With r²SCAN+rVV10, we obtain for AgC₂O₂ [P2₁/c, No. 14] a total magnetic moment per atom of 0.00 Bohr magnetons per atom.